First-principles data

Formula  Theory  Remark  Density ρ [g/cc]  Modulus of elasticity [GPa]  avg. CN of cations  Average bond distance [angstrom]  Formation energy [eV atom⁻¹]
amorphous 56.1SnO2·26.6Ga2O3·17.3In2O3  r²SCAN+rVV10  a learned potential made the glass  6.326  126.314  5.429  2.038  -1.843